compound; space group; system; method; electron affinity [eV]
AgAlSSe; Cc; (010) surface, 12.2 Å film; HSE06; 3.72